Calculated properties

YTiNbO6 (P21/c); r2SCAN; enthalpy of formation -3.41 eV/atom